According to HSE, a Ga vacancy with added H near the interface of amorphous SiO2 on amorphous InGaZnO4 (2.6 Å into the amorphous InGaZnO4 from interface 1) (remark: one site in one model; shallow levels aren't counted; includes a wider rearrangement of the stack) has a stable charge with the Fermi level at the VBM of amorphous InGaZnO4 of 3 e and a stable charge with the Fermi level at the CBM of amorphous InGaZnO4 of -2 e.
At the TASK level, O vacancy with 2 added H atoms near the amorphous Al2O3/amorphous InGaZnO4 interface (depth in a-InGaZnO4 = 2.5 Å, relative to interface 2) (remark: one site in one model; shallow levels aren't counted; the passivant doesn't stay bonded at the defect; includes a wider rearrangement of the stack) shows a stable charge with the Fermi level at the VBM of amorphous InGaZnO4 of 4 e and a stable charge with the Fermi level at the CBM of amorphous InGaZnO4 of 2 e.